Simulation summary

Formula & System & Functional & Remark & Result \\
\hline
hydroxylated (101) face of α-cristobalite (SiO$_2$) bearing 4.9 Q³ silanols per nm² & etch step (*O)3Si(SH) + H2O(g) → (*O)2Si(OH)(SH) + *OH (H2O breaking the Si-O back bond), 1.63 nm² cell & HSE06-D3(BJ)//r²SCAN+rVV10 & not checked against measurements & initial-state adsorption energy E$_{ad}$ (negative for binding) -0.73 eV \\
bare monoclinic HfO2(001) & ordered monolayer of the thiol C6HF5S (R-SH → RS* + H*, R = pentafluorophenyl, H* on a surface anion), 2.53 molecules per nm², 2 per cell & rev-vdW-DF2 & includes a rearrangement of the surface & average number of molecule–surface bonds 1 per molecule; average length of the bonds between the molecule's sulfur and surface hafnium 2.54 Å \\